Simulation summary

Task: estimate the PBEsol + Landauer transport result for the Mo/Ru interface with (001)_bcc ∥ (10-10)_hcp (listed from the bottom up, matched at 7:6 surface cells, strained by up to 1.5%, each crystal's close-packed rows turned from the last one's by 11°) (remark: the same calculation in r2SCAN missed its lab check; an idealized interface; a lower structure may exist).
Answer: RA 1.11 fΩ m², mean electron reflection probability for incidence from the lower Mo 57.4 %, mean reflection coefficient for electrons arriving from the top Ru layer 62.0 % and area-normalized Landauer conductance 0.5365 ×10¹⁵ S/m²

Task: estimate the PBE0-D3(BJ)//ωB97X-D3(BJ) result for the gas-phase dissociation SiMe2(SMe) → SiMe(SMe) + CH3 (remark: not checked against measurements).
Answer: BDE at 0 K 2.27 eV

Q: What does LAK on r²SCAN geometries give for a Ga atom (bonded to 4 O; 3.40 Å from the defect) at an O vacancy (charge +2; the missing O was bonded to 2 In and 1 Zn; nearest metals In at 2.5 Å, In at 2.5 Å, Zn at 2.6 Å, Ga at 2.7 Å and Ga at 3.4 Å) in amorphous In-Ga-Zn-O (In:Ga:Zn = 2:1:1) (remark: such values missed their lab check; a learned potential made the glass)?
A: The quadrupole interaction constant C_Q of the ⁷¹Ga nucleus is 11.4 MHz.

Task: estimate the rev-vdW-DF2//r²SCAN+rVV10 result for the reaction Hf* + 4 CH3COOH(g) → Hf vacancy holding 4 H + Hf(CH3COO)4(g) at a top Hf atom (originally bonded to 5 O) on bare amorphous HfO2 (1.19 nm² cell) (remark: r2SCAN+rVV10 missed its lab check on which materials etch; one patch of a glass that a learned potential made).
Answer: net reaction energy per atom removed -3.19 eV

Q: What does RPBE//rev-vdW-DF2 give for SiF2N(CH3)2(ads) → SiFN(CH3)2(ads) + F(ads) on Ni-terminated δ-Ni2Si(100) (axes b < a < c) (remark: not checked against measurements)?
A: The reaction energy for separately adsorbed reactants and products is 0.74 eV.

Task: estimate the r²SCAN + Boltzmann transport with a constant mean free path result for rock-salt ZrN (space group Fm-3m) (r2SCAN structure) (remark: not checked against measurements).
Answer: three-axis average of the transverse orbital MR at a field-mean free path product of 100 T nm 0.63 %, three-axis average of the transverse orbital MR at a field-mean free path product of 1000 T nm 9.2 %, orbital Δρ/ρ (B ∥ I, three-axis average, Bℓ = 100 T nm) 0.42 % and orbital Δρ/ρ (B ∥ I, three-axis average, Bℓ = 1000 T nm) 3.8 %

Q: What does r²SCAN+rVV10 give for one Mg atom on a perfect, vacancy-free 1T-TiS2 ML sheet (freestanding) (at the transition state for passing through)?
A: The atom–sheet distance, measured from the sheet's mid-plane is 0.00 Å, the Bader charge on the Mg atom is 1.65 e, the minimum Mg–S separation is 2.39 Å, the minimum Mg–Ti separation is 2.57 Å and the ΔE_def(sheet) is 3.92 eV.

Q: What does HISS give for a silicon vacancy near the interface between SiO2 and Si(001) in model 3 (3.3 Å into the Si from interface 2, at a site bonded to 4 Si) (remark: one site in one model; one charge is only metastable; a nearby site is lower; a lower state of another sort isn't counted; includes a wider rearrangement of the stack; the defect moves or rebonds away from this site; the same calculation in HSE06 missed its lab check)?
A: The thermodynamic transition level ε(0/-1) relative to the Si valence band maximum is 1.44 eV.

Task: estimate the PBEsol result for a random distribution of Ti on the Si sublattice of titanium monosilicide (TiSi) (space group Pnma, no. 62) (3.1 per 100 lattice sites, or 6% of the Si sites).
Answer: minimum Si–Si nearest-neighbor distance 2.35 Å, minimum interatomic distance r_min for Si-Ti pairs 2.44 Å and minimum Ti–Ti nearest-neighbor distance 2.52 Å

Task: estimate the RPBE//rev-vdW-DF2 result for the reaction HBr* → Br* + H* on Si/Ti-terminated C54-TiSi2(131) (axes a < b < c) (remark: not checked against measurements).
Answer: reaction energy for separately adsorbed reactants and products -2.05 eV

Task: estimate the HSE06 on r²SCAN geometries result for an O atom (bonded to 3 In and 1 Zn; 3.13 Å from the defect) at an O vacancy holding one H (charge -1; as H on metal; the missing O was bonded to 1 In, 1 Ga and 1 Zn; nearest metals In at 1.6 Å, Ga at 1.7 Å, Zn at 2.5 Å, Zn at 2.7 Å and Ga at 3.7 Å) in amorphous InGaZnO4 (remark: such values missed their lab check; a learned potential made the glass; metals trap two of the electrons, and in HSE06 such forms are almost never as stable as charge +1; the sign means little, as η is near 1).
Answer: ¹⁷O quadrupolar coupling constant C_Q -2.68 MHz

Q: What does r²SCAN+rVV10 give for initially bare Cu(110), after adsorbing 2.8 N per nm² (0.72 nm² cell) (remark: from a provisional projection)?
A: The initial mean ICOHP of intact Cu–Cu backbonds, surface Cu later bonded to 1 added N is -0.84 eV and the mean ICOHP per intact Cu–Cu back bond in the modified surface, surface Cu carrying 1 added N is -0.70 eV.

Task: estimate the PBEsol result for (Ca, Zr)-codoped w-GaN with Ca on 8.33% and Zr on 8.33% of cation sites (stress-free, one quasi-random Ga40Ca4Zr4N48 cell, uniform polarization reversal through the layered hexagonal structure) (remark: not checked against measurements).
Answer: polarization reversal barrier 316.0 meV per formula unit, energy offset of the reversed-polarization state from the starting state, without dopant migration 12.4 meV per formula unit and spontaneous polarization Ps (half the switched charge along c) 122.9 μC/cm²

Q: What does PBEsol on rescaled r²SCAN geometries give for a freestanding (111) thin film (t = 1.12 nm) of ruthenium aluminide (RuAl) (space group Pm-3m, no. 221) (13 atomic layers, both faces Al-terminated, 300 K, current along [10-1]) (remark: not checked against measurements)?
A: The Sharvin conductance per unit width is 10.8 G₀/nm, the area-specific ballistic conductance G_bal/A is 0.752 ×10¹⁵ S/m², the specific ballistic conductance (G/A) divided by its bulk value is 0.549 and the conductivity normalised by its bulk value at the same constant τ is 0.229.

Q: What does r²SCAN+rVV10 give for the reaction Si2Cl6 → Si2Cl5* + Cl* at a full inhibitor layer of (dimethylamino)trimethylsilane (bound by SiMe3(NMe2) → SiC5H14N* + ½ H2; 2.0 per nm²) on clean W(110) (1.48 nm² cell) (remark: not checked against measurements; from a constrained structure, not a true saddle; the inhibitors move aside, over an unknown barrier; the top may be a constrained point on the way into the layer)?
A: The energy of the transition state with respect to the separated reactants is 0.74 eV and the transition-state energy difference between the inhibited and uninhibited surfaces (inhibited − uninhibited, each at its best site) is 1.46 eV.

Q: What does PBEsol give for the band of the antisymmetric C-H stretch of CH3 bonded to O (4 modes per cell) at the reacting site after the step O-H* + SiPh(OMe)3 → O-SiPh(OMe)2* + MeOH on a-SiO2 (4.1 OH/nm²) (1.5 nm² cell) (remark: such values missed their lab check in r2SCAN+rVV10; one small patch, and a learned potential made the glass; the product may have lower forms)?
A: The intensity-weighted band center in the harmonic approximation is 3016 cm^-1.

Q: What does RPBE//rev-vdW-DF2 give for the surface reaction SiI3OH_ads → SiI3_ads + OH_ads on tetragonal WSi2(112), Si termination (remark: not checked against measurements)?
A: The reaction energy for separately adsorbed reactants and products is -1.29 eV.

Task: estimate the rev-vdW-DF2 result for tetragonal molybdenum disilicide.
Answer: heat of formation at 298 K from harmonic phonons -0.448 eV/atom

Q: What does transition-state theory on optB88-vdW//r²SCAN+rVV10 give for acetone adsorbed on clean Ru(0001) (1.01 nm² cell, gas at 10 Pa) (remark: not checked against measurements)?
A: The log10(equilibrium coverage) of the molecularly adsorbed species at 250 °C, as a fraction of sites and with reactions neglected is -4.4.

Q: What does ωB97M-V//ωB97X-D3(BJ) give for gaseous HfH2Cl2 (name: dichlorodihydridohafnium)?
A: The ΔE for cation relaxation from the neutral equilibrium structure to a rearranged structure is -2.14 eV and the E(anion, optimized) − E(anion, neutral geometry) is -0.18 eV.

Task: estimate the PBE0-D3(BJ)//ωB97X-D3(BJ) result for the gas-phase dissociative electron attachment e⁻ + CuCp(N2) → Cu(N2)⁻ + Cp (remark: not checked against measurements).
Answer: thermochemical threshold Eth(0 K) 2.20 eV

Task: estimate the r²SCAN+rVV10 result for SiH3(NiPr2) on θ-TaN(0001) with a full NH layer in place of the next N layer (coverage 1.12 per nm², intact) (remark: an idealized termination).
Answer: minimum non-bonding H···H separation, adsorbate to surface 2.08 Å and largest Si-H bond length change, adsorbed minus free molecule -0.011 Å

Q: What does DD-PBE0 give for substitutional F on the O site in amorphous In-Zn-O (In:Zn = 1:5) (at an O site originally bonded to Zn at 1.96 Å, Zn at 1.99 Å, Zn at 2.01 Å, Zn at 2.09 Å, Fermi level at the conduction band minimum, against ½F2 and ½O2) (remark: a learned potential made the glass; not checked against measurements; one site in one model)?
A: The formation energy of the defect in the +1 charge state is -0.75 eV.

Q: What does PBEsol give for (Zn, Hf)-codoped w-AlN with Zn on 8.33% and Hf on 8.33% of cation sites ((0001) film at +1% biaxial strain, one quasi-random Al40Zn4Hf4N48 cell) (remark: not checked against measurements)?
A: The unit-cell dimension a is 3.201 Å and the cell length c is 4.971 Å.